{"formula": "Zn4AgIr2", "sg": "Cmmm", "xc": "BLYP", "remark": "doubtful: it includes the strain energy of another functional's geometry", "formation energy [eV/atom]": -0.17}
{"formula": "Zn2AgY3", "sg": "P4/mmm", "xc": "DFT (PBEsol)", "formation energy [eV/atom]": -0.36}
{"formula": "Mg2YNi2", "sg": "I4/mmm", "xc": "DFT (r2SCAN)", "formation energy [eV/atom]": -0.17}
{"formula": "CoNiCu4", "sg": "P4/mmm", "xc": "DFT (PBEsol)", "formation energy [eV/atom]": 0.07}
{"formula": "Al3Sc2YN6", "sg": "P-3m1", "xc": "PET-OMat-S (machine-learned potential)", "formation energy [eV/atom]": -1.43}
{"formula": "Rb2AsOF5", "sg": "I4mm", "xc": "r²SCAN+D4", "formation energy [eV/atom]": -2.57}
{"formula": "Ga2Te2S3", "sg": "C2/m", "xc": "r²SCAN+D3(BJ)", "formation energy [eV/atom]": -0.43}
{"formula": "TaCo3", "sg": "I4/mmm", "xc": "MACE-MPA-0 (machine-learned potential)", "formation energy [eV/atom]": -0.13}